First-principles data

Compound & System & Functional & Remark & Core-level Ti 2p3/2 binding-energy shift (relative to the substrate's own line) [eV] & Final-state (screening) part of the Ti 2p3/2 shift (relative to the substrate's own line) [eV] \\
\hline
bare anatase TiO2(101) & surface Ti atom (bonded to 4 O, and to 2 F of the adsorbate; 0.6 Å below the adsorbate-free surface's top heavy atom) beside reacted F2 (split into 2 × F (on Ti)), coverage 0.86 per nm² & r2SCAN ΔSCF on r2SCAN+rVV10 geometries & its lab check passed, but had no case like this; other products may be lower; less sure, as electrons probably drifted into a level that the hole pulls down; less sure for a transition metal in a compound & 0.60 & 0.34 \\